DFT results

crystal & symmetry & case & method & remark & result \\
\hline
SrLa2TiO6 & R-3 & - & SevenNet-l3i5 (machine-learned potential) & - & shear modulus (VRH average) 44.95 GPa; VRH Young's modulus 114.9 GPa; elastic tensor component C11 186.5 GPa; elastic tensor component C12 72.47 GPa; elastic tensor component C13 31.22 GPa; elastic tensor component C33 148.0 GPa \\
In3BP4 & Imm2 & +2.4% (001) biaxial strain, out-of-plane dimension fixed & PET-MAD-S 1.6 (machine-learned potential) & - & strain energy Es 9.992 meV per atom; average in-plane stress (σxx + σyy)/2 (tensile > 0) 2.777 GPa \\
ordered Ta2.5Nb0.5CAs & Amm2 & - & r2SCAN+rVV10 & doubtful: it includes the strain energy of another functional's geometry & ΔEf -0.58 eV per atom \\
6R-tantalum disulfide & R3m & (0001) biaxial strain, ε = -3% & r2SCAN-L & - & theoretical bandgap energy 0.00 eV \\